Simulation summary

With r2SCAN, we obtain for VHgTlO5 [No. 15] an electron DOS effective mass of 0.84 m0, a conduction-band effective DOS at 300 K of 1.9e+19 cm^-3, an energy separation to the next conduction band of 1.11 eV, a valence-band hole effective mass of 1.7 m0, a density-of-states mass md* for holes of 1.8 m0 and an effective DOS Nv (T = 300 K) of 6.2e+19 cm^-3.
With r2SCAN, we obtain for InRh2Mg3 [No. 65] a compression modulus of 94 GPa.
With HSE06, we obtain for alpha-ZrF4 a calculated direct band gap of 7.41 eV and a calculated SOC-corrected band gap of 7.40 eV.
With r2SCAN, we obtain for In5Pd3Ca [No. 63] a real part ε1 of the complex permittivity for 633 nm light of -8.1 and an ε2 at 633 nm of 14.
With r2SCAN, we obtain for ZrTi2 [Cmcm] a reflectance at 450 nm of 58 %, a reflectance at 550 nm of 59 %, a reflectance at 633 nm of 59 % and a reflectance at 650 nm of 59 %.
With r2SCAN, we obtain for CoIr3 [I4/mmm] an E_form of 0.00 eV atom⁻¹.
Calculations on ZrY2K2Se6 [No. 12] with r2SCAN+rVV10 yield a hole effective mass along the b axis of 0.43 m0, a hole eff. mass (a direction) of 0.48 m0 and an effective hole mass along the ab-plane normal of 8.7 m0.
Calculations on Ru2VTa3 [No. 123] with r2SCAN yield an electric field gradient Vzz at V of 4.93 ×10²¹ V/m², an asymmetry parameter of the electric field gradient at V of 0.00, an absolute value of the nuclear quadrupole coupling constant of vanadium of 6.20 MHz, a highest V NQR frequency of 1.33 MHz, an electric field gradient Vzz at Ru of -4.19 ×10²¹ V/m² and an asymmetry parameter of the electric field gradient at Ru of 0.00.